iridium boride IrB3 (space group P63/mmc, No. 194), C(B) center (6-fold site), 1 of 54 replaced
functional: r2SCAN+D3(BJ)
substitutional energy: 2.49 eV

Ag5Al7 intermetallic (space group Pm, No. 6), Au(Ag) center (site 4 of 5), 1 of 10 replaced
functional: DFT (LDA)
remark: doubtful: it includes the strain energy of another functional's geometry
substitutional energy: -0.64 eV

Hf3Sn2S7Se3 (space group P3m1), Sb substituting for Se (site 3 of 3), 1 in 9
functional: HSE06+D3(BJ)
remark: doubtful: it includes the strain energy of another functional's geometry
substitutional energy: 2.03 eV

potassium iron oxide KFeO2 (space group I-42d, No. 122), Mn(Fe) center, 1 of 8 replaced
functional: DFT-HSE06
substitutional energy: 0.29 eV

magnesium cadmium telluride MgCd3Te4 (space group Amm2, No. 38), Cu(Cd) center (site 1 of 2), 1 of 12 replaced
functional: GAM
substitutional energy: 1.46 eV

HfSnGe2O8 (space group Pm, No. 6), S(O) center (site 6 of 8), 1 of 32 replaced
functional: DFT-r2SCAN
substitutional energy: 4.19 eV

sodium silver titanium telluride NaAg3TiTe4 (space group P-43m, No. 215), Mg(Ag) center, 1 of 12 replaced
functional: DFT-PBEsol
substitutional energy: -0.54 eV

SnGe2Si4 (space group P1, No. 1), As(Sn) center (next to 1 Ge, 1 Si and 2 Sn), 1 of 4 replaced
functional: DFT-HSE06
substitutional energy: -0.05 eV

cesium potassium oxide CsKO2 (space group C2/c, No. 15), Sr(K) center, 1 of 8 replaced
functional: r2SCAN+D3(BJ)
remark: doubtful
substitutional energy: -0.23 eV

titanium vanadium chromium carbide Ti3V2CrC6 (space group C2/m, No. 12), Sc(Ti) center (site 1 of 2), 1 of 6 replaced
functional: PET-OMat-S (machine-learned potential)
substitutional energy: 0.76 eV

titanium tin selenide Ti2Sn3Se10 (space group P-1, No. 2), Ge(Sn) center (site 2 of 2), 1 of 6 replaced
functional: PET-OMat-S (machine-learned potential)
remark: doubtful: it includes the strain energy of another functional's geometry
substitutional energy: 0.56 eV

chalcopyrite CuAlSe2, Hg(Al) center, 1 of 8 replaced
functional: r2SCAN+D3(BJ)+SOC
substitutional energy: 2.25 eV

Sr2HgP2 (space group Cmc21), Te substituting for P (8-fold site), 1 in 12
functional: OFR2
remark: doubtful: it includes the strain energy of another functional's geometry
substitutional energy: -0.15 eV

Mg2ZrRh (space group F-43m), Cd substituting for Mg (next to 4 Mg and 4 Zr), 1 in 16
functional: optB88-vdW
remark: doubtful: it includes the strain energy of another functional's geometry
substitutional energy: -0.24 eV

NiAg2Cu5 intermetallic (space group Pmmm, No. 47), Zn(Cu) center (next to 2 Ag and 10 Cu), 1 of 20 replaced
functional: DFT-r2SCAN
substitutional energy: -0.37 eV

RbK2Bi intermetallic (space group P-6m2, No. 187), Ba(K) center (next to 3 Bi and 6 K), 1 of 12 replaced
functional: BLYP
remark: doubtful: it includes the strain energy of another functional's geometry
substitutional energy: -0.23 eV